Calculated properties

Task: estimate the detailed balance with unit sticking on r²SCAN+rVV10//rev-vdW-DF2 result for Ru(C6H6)(tmm) adsorbed on Ru(0001) (tmm: trimethylenemethane) (remark: the same calculation in rev-vdW-DF2 missed its lab check on binding energies).
Answer: log10(k_des/s⁻¹) at 200 °C -5.6, log10(k_des/s⁻¹) at 300 °C -1.8 and log10(k_des/s⁻¹) at 400 °C 0.9

Q: What does r²SCAN+rVV10 give for the reaction O-H* + AlMe2Cl → O-AlMeCl* + CH4 (first ligand exchange) on m-ZrO2(-111) surface hydroxylated with 4.5 bridge-bonded OH per nm² (1.33 nm² cell)?
A: The d(H–C) at the TS (bond formed) is 1.52 angstrom, the d(Al–O) at the TS (bond formed) is 1.84 angstrom, the transition-state interatomic distance of the O–H bond broken in the reaction is 1.13 angstrom, the transition-state interatomic distance of the Al–C bond broken in the reaction is 2.19 angstrom and the lower bound on the imaginary frequency of the transition state is 1001 1/cm.